DFT results

Q: What does r2SCAN meta-GGA give for Co3NiSi4 (space group R3)?
A: The mean Bader basin volume (Co) is 10.9 Å³, the mean Bader basin volume (Ni) is 10.8 Å³ and the mean Bader basin volume (Si) is 10.4 Å³.